First-principles data

Calculations on a V_Zn center in ZnIn2Te3Se (P1, triclinic) with r2SCAN+rVV10 with HSE06 band edges (remark: further charges may be stable) yield a 0–0 transition energy for electron capture starting from charge state -1 of 0.80 eV, a Franck–Condon relaxation energy on electron trapping by the -1 charge state of 0.26 eV, an avg. phonon energy (e⁻ capture at q = -1) of 15 meV, a Huang–Rhys factor (lower bound) for electron capture in the -1 charge state of 17.8, a classical electron capture barrier ΔEb (initial charge -1) of 0.28 eV and a free-to-bound emission peak (radiative electron capture, initial q = -1) of 0.54 eV. Calculations on a V_S center in AgInSeS (Cc, monoclinic) with HSE06 yield a (+2/0) transition level above the valence band of 0.42 eV and a (+2/0) transition level below the conduction band of 0.80 eV. With r2SCAN+rVV10 with HSE06 band edges, we obtain for a Li_Mg center in CaAl2Si2-type BaMg2As2 (defect formation energy minimized over growth conditions) (remark: further charges may be stable) a formation energy with the Fermi level at midgap of 0.25 eV. With HSE06, we obtain for the (001) surface of Rb2ZnBr4 (Pnma) (ending in Rb over 2 Br, from the bulk band edges) an IP of 6.66 eV. Calculations on a F_Se center in YPSe3S (P-1, triclinic) (Wyckoff 2i, at 0.08 0.04 0.73 in direct coordinates) with r2SCAN+rVV10 with HSE06 band edges yield a N_unpaired (q = +1) of 0.00, a N_unpaired (q = 0) of 1 and a N_unpaired (q = -1) of 0.00. With r2SCAN, we obtain for a (010)-oriented Ag2GeO3 surface (P212121, orthorhombic) (top layer O, then O and AgGe) a γ_surf of 0.86 J m-2. Calculations on Al_i migration in zinc blende BAs (+3 charge state) with HSE06 yield a migration barrier for 3D percolation of 2.16 eV. Calculations on a V_Se center in roterbärite (BiCuPdSe3) (Wyckoff position 4a at (0.23, 0.13, 0.91), chemical potentials most favourable to the defect) with r2SCAN with HSE06 band edges (remark: further charges may be stable) yield a formation energy with the Fermi level at midgap of 1.57 eV. With r2SCAN, we obtain for N on O's site in theta-Al2O3 (C2/m) a (+3/+2) triple donor level above the valence band of -0.63 eV, a (+2/+1) double donor level above the valence band of -0.34 eV, a (+1/0) donor level above the valence band of 0.27 eV and a (0/-1) acceptor level above the valence band of 1.90 eV. With r2SCAN with HSE06 band edges, we obtain for InGaN2 (I-42d, tetragonal) a p-type pinning energy E_pin(p) − E_VBM of 0.12 eV and an n-type doping limit (E_CBM − EF) of -2.12 eV. Calculations on a (10-11)-oriented Sr6GaN5 surface (P63/mcm, hexagonal) (top layer a half-occupied layer of GaN, then Sr, from the bulk band edges) with HSE06 yield an electron affinity χ of 1.77 eV. Calculations on a V_Se center in Ba2BiInSe5 (Cmc21, orthorhombic) (crystallographic site 4a located at 0, 0.5, 0.91) with r2SCAN+rVV10 with HSE06 band edges (remark: further charges may be stable) yield a (+2/0) transition level above the valence band of 0.83 eV and a (+2/0) transition level below the conduction band of 0.95 eV.